Simulation summary

HSE predicts that a neutral Cu vacancy in SrLaCuSe3 (P-1) (36-atom cell) has a calculated widest DOS gap near the Fermi level EF of 1.412 eV and a calculated HOMO-LUMO gap of 0.000 eV.